Formula & System & Method & Remark & ¹⁷O QCC (C_Q) [MHz] & ηQ \\
\hline
low-density amorphous InGaZnO4 (4.75 g/cm³) & O atom (neighbours Ga at 1.78 Å (which has 4 O), Ga at 1.79 Å (3 O); 2.83 Å from the defect) at interstitial H (charge -1; as H on metal; nearest metals Ga at 1.6 Å, Ga at 3.3 Å, Zn at 3.5 Å, Zn at 3.5 Å and Ga at 3.6 Å) & LAK on r2SCAN geometries & such values missed their lab check; a learned potential made the glass; usually not the lowest form at this charge; includes a lasting rearrangement of the glass; the sign means little, as η is near 1 & 4.71 & 0.94 \\